Computed values

At the r2SCAN level, a Ga atom (with a share of the trapped electrons; neighbours O at 1.88, 1.89 and 1.95 Å; nearest metal Ga at 2.57 Å; 1.76 Å from the defect) at an O vacancy (charge 0; the missing O was bonded to 2 Ga and 1 Zn; nearest metals Ga at 1.5 Å, Ga at 1.8 Å, Zn at 2.7 Å, Ga at 3.4 Å and Zn at 3.5 Å) in amorphous In-Ga-Zn-O (In:Ga:Zn = 1:3:2) (remark: a learned potential made the glass) shows a change in atomic-sphere s occupancy Δns (same atom, with the defect minus without) of 0.09.
At the r2SCAN level, an In atom (with a share of the trapped electrons; neighbours O at 2.16, 2.24, 2.26 and 2.28 Å; nearest metal In at 2.76 Å; 5.26 Å from the defect) at interstitial H (charge -1; as a hydroxyl; nearest metals Zn at 2.5 Å, In at 2.6 Å, In at 2.6 Å, In at 3.0 Å and In at 3.3 Å) in amorphous In-Ga-Zn-O (In:Ga:Zn = 10:1:1) (remark: a learned potential made the glass; it may ionize in a larger cell; metals trap two of the electrons, and in HSE06 such forms are almost never as stable as charge +1) shows a change in atomic-sphere s occupancy Δns (same atom, with the defect minus without) of 0.21.
According to r2SCAN, a Ga atom (with a share of the trapped electrons; neighbours O at 1.90, 1.92 and 1.99 Å; nearest metal Ga at 2.48 Å; 3.2 Å from the defect) at interstitial H (charge -1; as a hydroxyl; nearest metals Ga at 2.6 Å, Zn at 2.7 Å, Ga at 3.1 Å, Ga at 3.2 Å and Ga at 3.3 Å) in amorphous Ga-Zn oxide (Ga:Zn = 5:1) (remark: a learned potential made the glass; metals trap two of the electrons, and in HSE06 such forms are almost never as stable as charge +1; includes a lasting rearrangement of the glass) has a change in atomic-sphere s occupancy Δns (same atom, with the defect minus without) of 0.10.
At the r2SCAN level, an In atom (with a share of the trapped electrons; neighbours O at 2.10, 2.16, 2.18, 2.20 and 2.57 Å; nearest metal In at 3.04 Å; 1.93 Å from the defect) at an O vacancy (charge 0; the missing O was bonded to 3 In; nearest metals In at 1.8 Å, In at 1.9 Å, In at 2.3 Å, Ga at 3.2 Å and Zn at 3.6 Å) in low-density a-InGaZnO₄ (ρ = 4.75 g/cm³) (remark: a learned potential made the glass) shows a change in atomic-sphere s occupancy Δns (same atom, with the defect minus without) of 0.05.
At the r2SCAN level, an In atom (with a share of the trapped electrons; neighbours O at 2.07, 2.20 and 2.41 Å; H at 2.19 Å; nearest metal Zn at 2.61 Å; 2.18 Å from the defect) at an O vacancy holding one H (charge -1; as H on metal; the missing O was bonded to 1 In, 1 Ga and 1 Zn; nearest metals Ga at 1.6 Å, In at 2.2 Å, Zn at 2.9 Å, In at 3.3 Å and In at 3.5 Å) in amorphous In-Ga-Zn-O (In:Ga:Zn = 5:1:6) (remark: a learned potential made the glass; it may ionize in a larger cell; metals trap two of the electrons, and in HSE06 such forms are almost never as stable as charge +1) shows a change in atomic-sphere s occupancy Δns (same atom, with the defect minus without) of 0.17.
At the r2SCAN level, an In atom (with a share of the trapped electrons; neighbours O at 2.10, 2.25, 2.27 and 2.29 Å; nearest metal Ga at 2.88 Å; 1.88 Å from the defect) at an O vacancy (charge 0; the missing O was bonded to 2 In and 2 Ga; nearest metals In at 1.9 Å, Ga at 2.2 Å, In at 2.3 Å, Ga at 2.4 Å and In at 2.9 Å) in amorphous In-Ga-Zn oxide (In:Ga:Zn = 3:2:1) (remark: a learned potential made the glass) shows a change in atomic-sphere s occupancy Δns (same atom, with the defect minus without) of 0.20.
At the r2SCAN level, an In atom (with a share of the trapped electrons; neighbours O at 2.16, 2.17 and 2.25 Å; nearest metal In at 2.93 Å; 4.36 Å from the defect) at interstitial H (charge -1; as a hydroxyl; nearest metals Zn at 2.5 Å, In at 2.6 Å, In at 2.7 Å, Zn at 2.8 Å and In at 2.8 Å) in a-InZnO (In:Zn = 1:1) (remark: a learned potential made the glass; it may ionize in a larger cell; metals trap two of the electrons, and in HSE06 such forms are almost never as stable as charge +1; includes a lasting rearrangement of the glass) shows a change in atomic-sphere s occupancy Δns (same atom, with the defect minus without) of 0.18.
At the r2SCAN level, an In atom (with a share of the trapped electrons; neighbours O at 2.10, 2.15, 2.17 and 2.29 Å; nearest metal Zn at 3.18 Å; 3.62 Å from the defect) at interstitial H (charge -1; as a hydroxyl; nearest metals Zn at 2.3 Å, Zn at 2.5 Å, Zn at 2.7 Å, In at 2.7 Å and In at 2.8 Å) in amorphous In-Ga-Zn-O (In:Ga:Zn = 4:2:3) (remark: a learned potential made the glass; it may ionize in a larger cell; metals trap two of the electrons, and in HSE06 such forms are almost never as stable as charge +1) shows a change in atomic-sphere s occupancy Δns (same atom, with the defect minus without) of 0.12.
At the r2SCAN level, a Ga atom (with a share of the trapped electrons; neighbours O at 1.84, 1.85 and 2.02 Å; nearest metal Ga at 2.51 Å; 1.67 Å from the defect) at an O vacancy (charge 0; the missing O was bonded to 1 In, 2 Ga and 1 Zn; nearest metals Ga at 1.7 Å, Ga at 1.7 Å, Zn at 1.8 Å, In at 2.7 Å and Ga at 3.2 Å) in amorphous In-Ga-Zn-O (In:Ga:Zn = 1:3:6) (remark: a learned potential made the glass) shows a change in atomic-sphere s occupancy Δns (same atom, with the defect minus without) of 0.06.
According to r2SCAN, an In atom (with a share of the trapped electrons; neighbours O at 2.10, 2.20, 2.23 and 2.45 Å; nearest metal In at 2.93 Å; 1.74 Å from the defect) at an O vacancy holding one H (charge -1; as H on metal; the missing O was bonded to 3 In; nearest metals In at 1.7 Å, In at 1.9 Å, In at 2.4 Å, Ga at 3.4 Å and In at 3.4 Å) in a-InGaO (In:Ga = 1:1) (remark: a learned potential made the glass; metals trap two of the electrons, and in HSE06 such forms are almost never as stable as charge +1) has a change in atomic-sphere s occupancy Δns (same atom, with the defect minus without) of 0.09.
According to r2SCAN, a Zn atom (with a share of the trapped electrons; neighbours O at 1.96, 1.99 and 2.48 Å; nearest metal Zn at 2.40 Å; 1.63 Å from the defect) at an O vacancy (charge 0; the missing O was bonded to 1 In, 1 Ga and 2 Zn; nearest metals Zn at 1.6 Å, Zn at 1.7 Å, In at 2.1 Å, Ga at 2.9 Å and Ga at 3.7 Å) in amorphous In-Ga-Zn oxide (In:Ga:Zn = 1:1:2) (remark: a learned potential made the glass; includes a lasting rearrangement of the glass) has a change in atomic-sphere s occupancy Δns (same atom, with the defect minus without) of 0.13.
According to r2SCAN, a Ga atom (with a share of the trapped electrons; neighbours O at 1.86, 1.94, 1.94 and 2.12 Å; nearest metal Ga at 2.54 Å; 1.7 Å from the defect) at an O vacancy (charge 0; the missing O was bonded to 3 Ga; nearest metals Ga at 1.5 Å, Ga at 1.7 Å, Ga at 2.0 Å, Ga at 2.8 Å and Ga at 3.1 Å) in amorphous Ga2O3 (remark: a learned potential made the glass) has a change in atomic-sphere s occupancy Δns (same atom, with the defect minus without) of 0.06.
At the r2SCAN level, an In atom (with a share of the trapped electrons; neighbours O at 2.16, 2.27, 2.35 and 2.45 Å; nearest metal In at 2.91 Å; 2.9 Å from the defect) at interstitial H (charge -1; as a hydroxyl; nearest metals Zn at 2.4 Å, Ga at 2.9 Å, In at 2.9 Å, In at 2.9 Å and In at 3.0 Å) in amorphous In-Ga-Zn-O (In:Ga:Zn = 2:1:1) (remark: a learned potential made the glass; it may ionize in a larger cell; metals trap two of the electrons, and in HSE06 such forms are almost never as stable as charge +1) shows a change in atomic-sphere s occupancy Δns (same atom, with the defect minus without) of 0.16.
At the r2SCAN level, an In atom (with a share of the trapped electrons; neighbours O at 2.19, 2.20, 2.27, 2.40 and 2.57 Å; nearest metal In at 2.99 Å; 1.76 Å from the defect) at an O vacancy (charge 0; the missing O was bonded to 4 In; nearest metals In at 1.8 Å, In at 2.0 Å, In at 2.8 Å, In at 2.8 Å and In at 3.7 Å) in a-InZnO (In:Zn = 5:1) (remark: a learned potential made the glass; the structure isn't a minimum in HSE06; it may ionize in a larger cell; includes a lasting rearrangement of the glass) shows a change in atomic-sphere s occupancy Δns (same atom, with the defect minus without) of 0.08.
At the r2SCAN level, an In atom (with a share of the trapped electrons; neighbours O at 2.10, 2.17, 2.20, 2.22 and 2.28 Å; nearest metal In at 2.94 Å; 3.91 Å from the defect) at interstitial H (charge -1; as a hydroxyl; nearest metals In at 2.6 Å, Zn at 2.7 Å, In at 2.7 Å, In at 2.7 Å and Zn at 2.8 Å) in a-InZnO (In:Zn = 2:1) (remark: a learned potential made the glass; it may ionize in a larger cell; metals trap two of the electrons, and in HSE06 such forms are almost never as stable as charge +1) shows a change in atomic-sphere s occupancy Δns (same atom, with the defect minus without) of 0.06.
According to r2SCAN, a Ga atom (with a share of the trapped electrons; neighbours O at 1.85, 1.86 and 1.87 Å; nearest metal In at 2.48 Å; 4.38 Å from the defect) at interstitial H (charge -1; as a hydroxyl; nearest metals Ga at 2.3 Å, Ga at 2.4 Å, In at 2.6 Å, Ga at 2.8 Å and Ga at 3.0 Å) in a-InGaO (In:Ga = 1:5) (remark: a learned potential made the glass; metals trap two of the electrons, and in HSE06 such forms are almost never as stable as charge +1) has a change in atomic-sphere s occupancy Δns (same atom, with the defect minus without) of 0.10.
According to r2SCAN, an In atom (with a share of the trapped electrons; neighbours O at 2.17, 2.18, 2.20, 2.29 and 2.34 Å; nearest metal In at 2.83 Å; 4.95 Å from the defect) at interstitial H (charge -1; as a hydroxyl; nearest metals Ga at 2.4 Å, Zn at 2.4 Å, Ga at 2.6 Å, In at 2.8 Å and Zn at 2.9 Å) in amorphous In-Ga-Zn-O (In:Ga:Zn = 2:2:1) (remark: a learned potential made the glass; it may ionize in a larger cell; metals trap two of the electrons, and in HSE06 such forms are almost never as stable as charge +1) has a change in atomic-sphere s occupancy Δns (same atom, with the defect minus without) of 0.06.
At the r2SCAN level, a Zn atom (with a share of the trapped electrons; neighbours O at 1.95, 1.99 and 2.17 Å; nearest metal Zn at 2.49 Å; 1.84 Å from the defect) at an O vacancy (charge 0; the missing O was bonded to 4 Zn; nearest metals Zn at 1.5 Å, Zn at 1.5 Å, Zn at 1.8 Å, Ga at 2.9 Å and Zn at 3.0 Å) in a-GaZnO (Ga:Zn = 1:2) (remark: a learned potential made the glass) shows a change in atomic-sphere s occupancy Δns (same atom, with the defect minus without) of 0.05.
At the r2SCAN level, a Zn atom (with a share of the trapped electrons; neighbours O at 1.97, 1.97 and 2.03 Å; nearest metal In at 2.56 Å; 4.59 Å from the defect) at interstitial H (charge -1; as a hydroxyl; nearest metals Zn at 2.7 Å, In at 2.8 Å, In at 2.8 Å, In at 2.8 Å and Zn at 2.9 Å) in amorphous In-Ga-Zn-O (In:Ga:Zn = 5:1:3) (remark: a learned potential made the glass; it may ionize in a larger cell; metals trap two of the electrons, and in HSE06 such forms are almost never as stable as charge +1; includes a lasting rearrangement of the glass) shows a change in atomic-sphere s occupancy Δns (same atom, with the defect minus without) of 0.06.
At the r2SCAN level, an In atom (with a share of the trapped electrons; neighbours O at 2.17, 2.22, 2.26 and 2.49 Å; nearest metal Zn at 3.07 Å; 3.99 Å from the defect) at interstitial H (charge -1; as a hydroxyl; nearest metals Zn at 2.2 Å, In at 2.4 Å, Zn at 2.5 Å, In at 2.6 Å and Zn at 2.6 Å) in amorphous In-Zn oxide (In:Zn = 1:3) (remark: a learned potential made the glass; it may ionize in a larger cell; metals trap two of the electrons, and in HSE06 such forms are almost never as stable as charge +1; includes a lasting rearrangement of the glass) shows a change in atomic-sphere s occupancy Δns (same atom, with the defect minus without) of 0.21.
At the r2SCAN level, an In atom (with a share of the trapped electrons; neighbours O at 2.12, 2.14, 2.30 and 2.37 Å; nearest metal In at 2.87 Å; 1.69 Å from the defect) at an O vacancy holding one H (charge -1; as H on metal; the missing O was bonded to 2 In and 2 Zn; nearest metals In at 1.3 Å, In at 1.7 Å, In at 2.8 Å, Zn at 3.8 Å and Ga at 3.8 Å) in amorphous In-Ga-Zn oxide (In:Ga:Zn = 3:1:2) (remark: a learned potential made the glass; metals trap two of the electrons, and in HSE06 such forms are almost never as stable as charge +1) shows a change in atomic-sphere s occupancy Δns (same atom, with the defect minus without) of 0.07.
At the r2SCAN level, an In atom (with a share of the trapped electrons; neighbours O at 2.13, 2.25, 2.28 and 2.32 Å; nearest metal Zn at 2.62 Å; 4.24 Å from the defect) at interstitial H (charge -1; as a hydroxyl; nearest metals Zn at 2.5 Å, Zn at 2.5 Å, Zn at 2.6 Å, Zn at 2.6 Å and In at 2.7 Å) in a-InZnO (In:Zn = 1:2) (remark: a learned potential made the glass; it may ionize in a larger cell; metals trap two of the electrons, and in HSE06 such forms are almost never as stable as charge +1) shows a change in atomic-sphere s occupancy Δns (same atom, with the defect minus without) of 0.17.
At the r2SCAN level, a Ga atom (with a share of the trapped electrons; neighbours O at 1.94, 2.01 and 2.05 Å; nearest metal In at 2.68 Å; 1.8 Å from the defect) at an O vacancy holding one H (charge -1; as H on metal; the missing O was bonded to 1 In and 2 Ga; nearest metals Ga at 1.8 Å, Ga at 1.8 Å, In at 2.1 Å, Ga at 3.6 Å and Ga at 3.6 Å) in amorphous In-Ga-Zn oxide (In:Ga:Zn = 2:3:1) (remark: a learned potential made the glass; it may ionize in a larger cell; metals trap two of the electrons, and in HSE06 such forms are almost never as stable as charge +1) shows a change in atomic-sphere s occupancy Δns (same atom, with the defect minus without) of 0.20.
At the r2SCAN level, a Zn atom (with a share of the trapped electrons; neighbours O at 1.93, 1.97 and 2.10 Å; nearest metal Zn at 2.44 Å; 2.42 Å from the defect) at interstitial H (charge -1; as a hydroxyl; nearest metals Ga at 2.4 Å, Zn at 2.4 Å, Zn at 2.7 Å, Zn at 3.1 Å and Zn at 3.2 Å) in a-GaZnO (Ga:Zn = 1:1) (remark: a learned potential made the glass; metals trap two of the electrons, and in HSE06 such forms are almost never as stable as charge +1; includes a lasting rearrangement of the glass) shows a change in atomic-sphere s occupancy Δns (same atom, with the defect minus without) of 0.06.
At the r2SCAN level, an In atom (with a share of the trapped electrons; neighbours O at 2.06, 2.20, 2.25 and 2.38 Å; nearest metal In at 2.92 Å; 1.62 Å from the defect) at an O vacancy holding one H (charge -1; as H on metal; the missing O was bonded to 3 In and 1 Ga; nearest metals In at 1.6 Å, In at 1.7 Å, In at 2.5 Å, In at 3.3 Å and In at 3.4 Å) in amorphous In-Ga-Zn-O (In:Ga:Zn = 4:1:1) (remark: a learned potential made the glass; it may ionize in a larger cell; metals trap two of the electrons, and in HSE06 such forms are almost never as stable as charge +1) shows a change in atomic-sphere s occupancy Δns (same atom, with the defect minus without) of 0.07.